DFT results

HSE06 hybrid DFT run on α-Al₂O₃, Zn–C defect pair (Zn_Al–C_Al), charge +1, spin 1/2, about C1 symmetry, nucleus: O with 4 Al at 1.84 to 1.98 Å, 2.63 Å from the atom with the most spin finished: ¹⁷O HFC principal value A_ii (lowest in magnitude) = 1.96 MHz, ¹⁷O HFC principal value A_ii (second largest in magnitude) = 2.00 MHz, oxygen-17 hyperfine interaction tensor eigenvalue farthest from zero = -9.54 MHz, core contribution to the ¹⁷O Fermi contact term = 2.84 MHz